Rh10As4P (R-3m) / r2SCAN / lightness (L*): 76 / a* (CIELAB colour): -7 / b* (CIELAB color): 7 / metric chroma C*_ab: 10
Bi4Pd8S (Pmm2) / r2SCAN / lightness (L*): 81 / a* (CIELAB colour): 0.00 / b* (CIELAB color): 4 / metric chroma C*_ab: 4
SnAu2Ag4 (C2/m) / r2SCAN / lightness (L*): 87 / a* (CIELAB colour): -1 / b* (CIELAB color): 5 / metric chroma C*_ab: 5
MgAuGa (Pnma) / r2SCAN / lightness (L*): 80 / a* (CIELAB colour): 2 / b* (CIELAB color): -4 / metric chroma C*_ab: 5
GaIn3Ca (C2/m) / r2SCAN / lightness (L*): 89 / a* (CIELAB colour): 1 / b* (CIELAB color): 0.00 / metric chroma C*_ab: 1
Hf4SiN3 (P63/mmc) / r2SCAN / lightness (L*): 86 / a* (CIELAB colour): 0.00 / b* (CIELAB color): -1 / metric chroma C*_ab: 1
Ru12Sc2Si7 (P-6) / r2SCAN / lightness (L*): 80 / a* (CIELAB colour): -1 / b* (CIELAB color): 0.00 / metric chroma C*_ab: 1
TbZrSb (I4/mmm) / r2SCAN+rVV10 / lightness (L*): 72 / a* (CIELAB colour): 2 / b* (CIELAB color): 0.00 / metric chroma C*_ab: 2
NbVMo14 (Cmmm) / r2SCAN / lightness (L*): 82 / a* (CIELAB colour): 0.00 / b* (CIELAB color): 1 / metric chroma C*_ab: 1
Zr3PdPt2Al3 (P-62m) / r2SCAN / lightness (L*): 81 / a* (CIELAB colour): -1 / b* (CIELAB color): 5 / metric chroma C*_ab: 5
In7Ni5La (Imm2) / r2SCAN / lightness (L*): 76 / a* (CIELAB colour): 1 / b* (CIELAB color): 0.00 / metric chroma C*_ab: 1
AgZr8 (I4/mmm) / r2SCAN / lightness (L*): 79 / a* (CIELAB colour): 2 / b* (CIELAB color): 1 / metric chroma C*_ab: 3
Ni2Ba2Ge2N (C2/m) / r2SCAN / lightness (L*): 73 / a* (CIELAB colour): 2 / b* (CIELAB color): 5 / metric chroma C*_ab: 5
Cr2CaP2 (I4/mmm) / r2SCAN / lightness (L*): 69 / a* (CIELAB colour): -2 / b* (CIELAB color): 4 / metric chroma C*_ab: 5
Ga4Rh2Zr3 (P-6) / r2SCAN / lightness (L*): 79 / a* (CIELAB colour): 0.00 / b* (CIELAB color): 6 / metric chroma C*_ab: 6
Au5Cu4Pt4 (I4/m) / r2SCAN / lightness (L*): 83 / a* (CIELAB colour): 1 / b* (CIELAB color): 6 / metric chroma C*_ab: 6